amorphous Ta$_{2}$O$_{5}$ surface bearing 4.7 OH groups per nm², reaction C4H10O3P* + H2 → BuPO3H2 + H* at a full inhibitor layer of butylphosphonic acid (bound by BuPO3H2 + OH* → PC4H10O3* + H2O; 4.7 per nm²), lateral cell area: 1.27 nm²
functional: r2SCAN+rVV10
remark: one patch of a glass that a learned potential made; the reference surface relaxed to a lower form; the slab has a lower form
zero-point energy correction to the transition-state energy relative to the separated reactants: 0.13 eV

pristine Ru(0001), reaction [C4H9S]* + RuCpEt(CO)2 → [C4H9S]Ru(C5H5)Et(CO)* + CO (RuCpEt(CO)2 = dicarbonyl(cyclopentadienyl)(ethyl)ruthenium) at a full inhibitor layer of butanethiol (bound by BuSH → C4H9S* + ½ H2; 5.7 per nm²), less one molecule per cell,, lateral cell area: 1.57 nm²
functional: rev-vdW-DF2//r2SCAN+rVV10
remark: not checked against measurements; from a constrained structure, not a true saddle
transition-state energy relative to the separated reactants: 2.43 eV
reaction barrier from the adsorbed state: 2.96 eV

(101) face of alpha-cristobalite SiO$_{2}$ carrying 4.9 hydroxyls per square nanometre as single silanols, C atom (in C7H11Ru; bonded to H, 2 C and Ru) of the adsorbed product of the step O-H* + Ru(EtCp)(dmpd) → O-Ru(dmpd)* + EtCpH (dmpd = 2,4-dimethylpentadienyl), surface coverage 0.61 nm⁻²
functional: r2SCAN ΔSCF on r2SCAN+rVV10 geometries
remark: not checked against measurements; the product may have lower forms
core-level C 1s binding-energy shift (relative to C bonded to H, 2 C and Ru in gaseous Ru(EtCp)(dmpd), 1.42, 1.43 and 2.20 Å from its heavy neighbours): 0.80 eV
initial-state part of the C 1s shift (relative to C bonded to H, 2 C and Ru in gaseous Ru(EtCp)(dmpd), 1.42, 1.43 and 2.20 Å from its heavy neighbours): 1.14 eV
final-state (screening) part of the C 1s shift (relative to C bonded to H, 2 C and Ru in gaseous Ru(EtCp)(dmpd), 1.42, 1.43 and 2.20 Å from its heavy neighbours): -0.34 eV

gas-phase dissociative ionization e⁻ + Hf(MeCp)(NMe2)2 → Hf(NMe2)2⁺ + MeCp + 2 e⁻
functional: ωB97M-V//ωB97X-D3(BJ)
remark: not checked against measurements
minimum energy thermochemically required for the reaction at 0 K: 10.00 eV

layered hexagonal (held flat) GaN with Sc on 8.33% of the cation sites, clamped to the wurtzite phase's (0001) plane at -1% biaxial strain, one quasi-random Ga44Sc4N48 cell
functional: r2SCAN+rVV10
mean Bader net atomic charge on gallium: 1.69 e
mean Bader net atomic charge on scandium: 1.89 e
mean Bader net atomic charge on nitrogen: -1.71 e

Re adatom on free-standing 1H-MoS$_{2}$ monolayer with a Mo monovacancy, relaxed adsorption geometry
functional: r2SCAN+rVV10
remark: this method missed its lab check
magnitude of z relative to the sheet midplane: 0.00 angstrom

amorphous oxide with a metal composition of In:Ga:Zn = 5:1:3, O atom (of a hydroxyl; neighbours Zn at 2.25 Å (which has 5 O), In at 2.33 Å (6 O), In at 2.48 Å (5 O); H at 0.969 Å; 0.97 Å from the defect) at interstitial H (charge +1; as a hydroxyl; nearest metals Zn at 2.6 Å, In at 2.8 Å, Zn at 2.8 Å, In at 2.9 Å and Ga at 3.0 Å), 1 eV line broadening, absolute energy scale set by the measured peak of ZnO
functional: r2SCAN with half a core hole
remark: not checked against measurements; a learned potential made the glass; includes a lasting rearrangement of the glass
σ$_{peak}$ (O K-edge absorption, 1st of 3 peaks): 0.98 Mb
X-ray absorption cross-section σ at the 2nd of 3 O K-edge peaks: 0.99 Mb
photoabsorption cross-section σ at the 3rd of 3 O K-edge peaks: 0.53 Mb

freestanding (110)-oriented monoclinic HfO$_{2}$ (P21/c) thin film with a thickness of 8 cation layers, H$_{2}$O uptake: 1 per 38 Å² per face
functional: PBEsol on r2SCAN+rVV10 geometries
remark: not checked against measurements; sensitive to the arrangement of H
abs. face-to-face vacuum-level offset: 0.00 eV

wurtzite Al0.75Sc0.25N with compensating vacancies on 2.08% of the cation sites and compensating vacancies on 2.08% of the N sites, stress-free, one quasi-random Al35Sc12N47 cell, single domain
functional: r2SCAN
piezoelectric tensor component d$_{33}$: 17.6 pm/V
piezoelectric tensor component d$_{31}$: -5.8 pm/V
piezoelectric tensor component d$_{15}$: -2.0 pm/V
effective piezoelectric coefficient d33,f of a clamped film along c: 11.34 pm/V

the reaction SiCl3I* → SiCl3* + I* on Si-terminated CoSi2(111)
functional: RPBE//rev-vdW-DF2
transition-state energy relative to the gas-phase reactant: 1.01 eV

thermal ALD of CoAl on Al/Co-terminated CoAl(110) from CoCp(CO)2, then AlCl3, then H2, doses: 10 Pa for 2 s then 100 Pa for 10 s then 100 Pa for 10 s, with 5 s purges
functional: a mean-field microkinetic model on RPBE//rev-vdW-DF2 (worse than guessing on published processes)
remark: this model missed its lab check; the model has no sink for the precursor's carbon, so any that stays limits growth; self-limited growth, off the film's composition
net Al deposition per ALD cycle at 400 °C: 0.00 atoms/nm²
net Co deposition per ALD cycle at 400 °C: 0.83 atoms/nm²

coherently strained Os on Ni(100)
functional: rev-vdW-DF2
remark: the same calculation in r2SCAN+rVV10 missed its lab check on wetting
formation energy per atom of monolayer 1 relative to the unstrained bulk metal (negative = wetting): 0.91 eV
formation energy per atom of monolayer 2 relative to the unstrained bulk metal: 1.14 eV
formation energy per atom of monolayer 3 relative to the unstrained bulk metal: 0.77 eV
energy per unit area to cover the bare substrate with one monolayer taken from the bulk metal: 2.37 J/m2
E$_{b}$(1 ML) = (E$_{slab}$ + N E$_{atom}$ − E$_{ML}$/slab)/N: 7.81 eV
energy per atom for the first ML to go subsurface, under the outermost substrate layer: -0.20 eV

GaN (wurtzite), Gd content 33.3% of cation sites, (0001) epitaxial film, -1% biaxial strain, alloy modeled by one Ga$_{32}$Gd$_{16}$N$_{48}$ SQS
functional: r2SCAN+rVV10
remark: not checked against measurements
ε$_{⊥}$(0) relative to c at fixed strain: 11.90
static relative permittivity ε$_{r}$ along c at constant strain: 14.30

otherwise H-covered GaP(001)-2×2, reaction CH3* → CH3(g) (desorption of a radical) at a surface P atom, one H on each dimer, a neighbouring P bears H, 1.18 nm² cell
functional: HSE06-D3(BJ)//r2SCAN+rVV10
remark: not checked against measurements
energy cost of desorption: 3.38 eV

HCHO(ads) → HCO(ads) + H(ads) on the Mo(321) surface
functional: rev-vdW-DF2
remark: not checked against measurements
energy of reaction with all species adsorbed separately: -0.39 eV

amorphous oxide with a metal composition of In:Ga:Zn = 1:2:1, O atom (bonded to 1 Ga and 3 Zn; 2.78 Å from the defect) at interstitial H (charge -1; as H on metal; nearest metals Zn at 1.7 Å, In at 2.0 Å, In at 2.6 Å, Zn at 3.0 Å and Ga at 3.1 Å)
functional: LAK on r2SCAN geometries
remark: such values missed their lab check; a learned potential made the glass; usually not the lowest form at this charge; the sign means little, as η is near 1
¹⁷O C_Q: 1.79 MHz